| Formula | Space group | System | Method | Remark | Result |
|---|---|---|---|---|---|
| IGZO | P2/m, no. 10 | complex formed by a missing Zn atom and a Mg-on-Zn substitution, with its cations ordered, net spin 1 μB at charge -1 and 0 μB at charge -2 | r2SCAN meta-GGA | one charge is never the lowest (negative U); such values missed their lab check | effective phonon energy at charge -1, -1/-2 configuration coordinate 25 meV; E$_{rel}$ (q = -2, from the q = -1 geometry) 0.41 eV; S (q = -2, from the q = -1 geometry) 8.3; effective phonon energy at charge -2, -1/-2 configuration coordinate 32 meV; emission bandwidth at 0 K for electron capture by a center of charge -1 0.37 eV |
| amorphous In-Ga-Zn-O (In:Ga:Zn = 1:1:4) | - | O atom (bonded to 1 Ga and 3 Zn; 3.00 Å from the defect) at an O vacancy (charge 0; the missing O was bonded to 3 Zn; nearest metals Zn at 1.6 Å, Zn at 1.7 Å, Zn at 2.1 Å, Zn at 3.0 Å and Zn at 3.0 Å) | r2SCAN meta-GGA | not checked against measurements; a learned potential made the glass; with the core hole its sign may differ | O 1s BE shift (initial state only) vs. mean O BE of the defect-free film -0.03 eV; initial-state ΔBE(O 1s) vs. the same atom without the defect 0.06 eV |